Within a mean-field microkinetic model on rev-vdW-DF2 (worse than guessing on published processes), thermal ALD of Cu on Cu(111) from CpCu(P(CH3)3), then HCHO (doses: 10 Pa for 2 s then 100 Pa for 10 s, with 5 s purges) (remark: this model missed its lab check; the precursor already loosens a ligand as it lands; the model has no sink for the precursor's carbon, so any that stays limits growth; no growth of Cu, with solid C favoured; that may be false, as this functional puts deposition too far uphill) is found to have a net Cu loading per cycle at T = 200 °C of 0.00 atoms/nm² and a net Cu loading per cycle at T = 300 °C of 0.010 atoms/nm².